Simulation summary

TiHf7C8 (C2/m), substitutional niobium impurity at the hafnium site (site 4 of 4), 1 in every 14 substituted | HSE06 hybrid DFT | substitution energy E_sub 0.3 eV
InY2N(001) (Cmcm), thickness t = 9.6 Å | HSEsol | N(E) within ~0.2 eV of EF 0.431 states/eV per atom
CrNi3 (P4/mmm), neutral Ni vacancy (next to 12 Ni), 36-atom cell | r2SCAN meta-GGA | mean outward NN displacement Δr around the defect -0.020 Å | largest displacement of a host atom 0.030 Å
CaLa2Zn (Immm), (010) surface, 10.8 Å film | r2SCAN+D3(BJ) | specific surface energy 0.8 J m-2
GaIn2ScO6 (Cm), neutral interstitial oxygen, cell size N_atoms = 30 | HSEsol | calculated largest Eg near the Fermi energy 3.591 eV | calculated gap between the highest occupied and lowest unoccupied levels 3.591 eV
Ga3In3PAs5 (Pm), substitutional germanium impurity at the indium site (next to 2 As and 2 P), 1 in every 6 substituted | DFT-LDA (remark: doubtful: it includes the strain energy of another functional's geometry) | substitution energy E_sub 1.0 eV
MnNaCs2H6 (P-3m1) | MGGAC | maximum site-projected spin moment 2.048 μB
In2B2PAs3(010) (Cm), thickness t = 5.6 Å | HSE12s | valence band maximum below the vacuum level 5.2 eV
InAgAu2(100) (I-4m2), thickness t = 6.1 Å | HSE06 hybrid DFT (remark: doubtful: it includes the strain energy of another functional's geometry) | specific surface energy 0.9 J m-2
Au2KCs3P2 (Pm), neutral missing phosphorus atom (site 1 of 2), 32-atom host supercell, chemical potentials taken from the elemental phases | SevenNet-l3i5 (machine-learned potential) | formation energy E_f 1.6 eV
CuAl2-type NiTa2 (I4/mcm), substitutional lithium impurity at the nickel site, 1 in every 8 substituted | HSE06 hybrid DFT | N(E) within ~0.4 eV of EF 0.704 states/eV per atom
Pt4ScCa2Si3 (C222), neutral interstitial oxygen atom, 30-atom host supercell, chemical potentials taken from the elemental phases | DFT (PBEsol) | formation energy E_f -3.0 eV